First-principles data

formula; space group; theory; result; expt.
CrTi4Te8; C2/m; r2SCAN+rVV10; "log moment slope with log volume 0.49; hydrostatic bulk modulus 44.2 GPa"; -
half-Heusler ZrCoSb; -; DFT-r2SCAN; volume 18.6 Å³ per atom; -
Y2CuGe6; Amm2; DFT-r2SCAN; "electrons per atom (filled shells, Ge 4p) 2.7; band centre from the Fermi level (filled shells, Ge 4p) -3.54 eV"; -
CsBiSe2; R-3m; r2SCAN+rVV10 shifted to the HSE06 gap; "refractive index at 589 nm (across c) 3.62; refractive index at 589 nm (along c) 3.14"; -
LiY3S4; Pm-3m; DFT-r2SCAN; "interband ε2 (0.5 eV) 0.22; interband ε2 (0.75 eV) 0.14; interband ε2 (1 eV) 0.15; interband ε2 (1.25 eV) 0.28; interband ε2 (1.5 eV) 2.3; interband ε2 (2 eV) 1.4"; -
Sr2Pt4AgSi3; P-4m2; DFT-r2SCAN; volume 19.1 Å³ per atom; -
Ag2NbVS4; P-6m2; DFT-r2SCAN; "mean Bader basin volume (Ag) 22.0 Å³; mean Bader basin volume (Nb) 13.0 Å³; mean Bader basin volume (V) 9.5 Å³; mean Bader basin volume (S) 20.3 Å³"; -
CaTiPt2Ga2; P-3m1; DFT-r2SCAN; resistivity times mean free path along worst axis 16.0 ×10⁻¹⁶ Ω m²; -
Y3IrAl3SnGe; P-6; DFT-r2SCAN; "electrons per atom (filled shells, Y 4d) 2.2; band centre from the Fermi level (filled shells, Y 4d) -2.75 eV; electrons per atom (filled shells, Ir 5d) 8.1; band centre from the Fermi level (filled shells, Ir 5d) -3.24 eV; electrons per atom (filled shells, Al 3p) 2.2; band centre from the Fermi level (filled shells, Al 3p) -3.72 eV"; -
Ba2SrPd4Sn3; P-4m2; DFT-r2SCAN; states at the Fermi level 0.58 per eV per atom; -
Tl2CrUS4; P2/m; DFT-r2SCAN; theoretical band gap 0.00 eV; -
MoCl5; P-1; r2SCAN+U+rVV10; "hole mass (at 10° from [110]) 2.5 m_e; hole mass (at 7° from the normal to the ab plane) 3.3 m_e; hole mass (at 4° from [1−10]) 11 m_e"; -
Mg14AlBi; Amm2; DFT-r2SCAN; "unscreened plasma energy of free electrons 5.10 eV; least unscreened plasma energy over polarisations 4.99 eV; lowest plasmon 11.49 eV; plasmonic quality −ε1/ε2 at 633 nm 2.1; sunlight absorbed by an opaque piece 13 %; daylight through a 10 nm film 20 %"; -
ScMg2Au3; P4/mmm; DFT-r2SCAN; bulk modulus 95 GPa; -
C22H13F; P21; r2SCAN+rVV10; mean electron mass 4.30 electron masses; -
Y2CoSb; P21/m; DFT-r2SCAN; "elastic constant (C11) 143 GPa; elastic constant (C12) 39.4 GPa; elastic constant (C13) 44.3 GPa; elastic constant (C22) 114 GPa; elastic constant (C23) 57.3 GPa; elastic constant (C33) 112 GPa"; -
TlPH2Se2; C2/m; r2SCAN+rVV10; "mean Bader charge (Tl) 0.59 e; mean Bader charge (P) 1.45 e; mean Bader charge (H) -0.52 e; mean Bader charge (Se) -0.50 e"; -
TlBeScS3; Cmcm; r2SCAN shifted to the HSE06 gap; "onset of direct absorption at 1 per μm 2.95 eV; theoretical onset above band gap 0.29 eV; onset of direct absorption at 10 per μm 3.36 eV; direct absorption at 589 nm 0.00 per μm; efficiency of an ideal solar cell 0.5 μm thick by direct absorption 5.1 %"; -
Sn3As4; C2/m; r2SCAN+rVV10; "colour CIELAB (L*) 78; colour CIELAB (a*) 2; colour CIELAB (b*) -1; colour CIELAB (C*) 3"; -
In2AlAsSe3; Cm; r2SCAN+SOC; "valence spin splitting 1 meV; conduction spin splitting 0.00 meV; conduction spin splitting coefficient α 0.14 eV Å"; -
K2HfBr4Cl2; C2/m; DFT-HSE06; "theoretical least direct gap 4.38 eV; theoretical band gap with spin-orbit coupling 4.32 eV; theoretical least direct gap with spin-orbit coupling 4.32 eV"; -
Pb3V2O8; R-3m; DFT-r2SCAN; "energy above hull 22 meV/atom; cohesive energy 5.17 eV/atom; density 7.49 g/cm³; formation energy with spin-orbit coupling -1.971 eV/atom"; Pb3V2O8 (P21/c): formation enthalpy = -2374 kJ/mol (298 K)
CoFe2V3(PO4)6; P1; r2SCAN+U; bulk modulus 138 GPa; -
GdPa2O6; Immm; DFT-r2SCAN; "permittivity at 633 nm (ε1) 4.1; permittivity at 633 nm (ε2) 0.32"; -